First-principles data

orthorhombic Sr3GeO in Imma, neutral interstitial Ge, supercell size: 30 atoms by r2SCAN+rVV10 → computed energy gap between occupied and unoccupied states 0.000 eV
trigonal SnTe2 in P-3m1, (0001) surface plane, film thickness 17.1 Å by HISS → N(E) within ~0.2 eV of EF 0.429 states/eV per atom